CuAu-type GaInP$_{2}$, vacancy-mediated In self-diffusion, ion charge: 3, path: the easiest that leads in all three directions; r2SCAN on a learned potential's paths; migration barrier in all three directions by its own sites alone 3.55 eV
V$_{3}$Zr$_{3}$C (Fd-3m), isolated Al impurity; r2SCAN (remark: it replaces V; with a chemical potential of 0.0 eV for the replaced atom); heat of solution from its element -1.36 eV
barium magnesium tantalate (P-3m1), (01-12) facet, terminated by half a layer of O, with BaTaO beneath; r2SCAN; tensile surface stress averaged over directions 0.8 N/m
tetragonal strontium zirconate (I4/mcm), (1 0 1) facet, terminated by half a layer of SrO, with O beneath; r2SCAN; outer atoms move out from slab middle (O) -0.32 Å; outer atoms move out from slab middle (Sr) -0.03 Å
BaB$_{2}$Se$_{4}$ (Cc), N dopant on a Se site, site 4a at 0.31 0.05 0.79; r2SCAN+rVV10 with HSE06 band edges (remark: further charges may be stable); zero phonon line (electron capture at charge 0) 1.98 eV; relaxation energy (electron capture at charge 0) 0.61 eV; mean phonon energy (electron capture at charge 0) 57 meV; classical barrier to nonradiative capture (electron capture at charge 0) 0.76 eV; emission peak if radiative (electron capture at charge 0) 1.36 eV; emission width at 300 K (electron capture at charge 0) 0.49 eV
AgCs$_{2}$Cl$_{3}$ (Pnma), (0 0 1) facet, Cs-terminated, with Cl beneath; r2SCAN+rVV10; surface energy 0.28 J/m2
ZnP4 (P41212), Se on P's site, site 8b at 0.01 0.9 0.13, in the growth that favours it most; r2SCAN with HSE06 band edges (remark: further charges may be stable); formation energy with Fermi level in mid gap 1.08 eV
In1 O12 P2 S1 Ta1 (Cc, #9), oxygen-site vacancy, 4a site at (0.44, 0.45, 0.36); DD-RSH-CAM (remark: further charges may be stable); transition level above valence band (+2/0) 5.04 eV; transition level below conduction band (+2/0) 2.53 eV